Formula	Space group	Case	Functional	Result
uranium bismuth nitride (U$_{2}$BiN$_{2}$)	I4/mmm	(001)-plane biaxial strain: +2.4%	DFT-PBEsol	density of states N(E) averaged over approximately E$_{F}$ ± 0.2 eV 1.808 states/eV per atom; spin polarisation near the Fermi level 97.68 %; maximum local spin moment 1.215 μ_B; energy relative to the unstrained structure 14.99 meV atom⁻¹; mean in-plane stress (negative in compression) 5.161 GPa
C$_{6}$H$_{4}$N$_{2}$Se	P2$_{1}$/c	3 GPa	GW (G0W0 from r2SCAN)	calculated minimum direct band gap 5.139 eV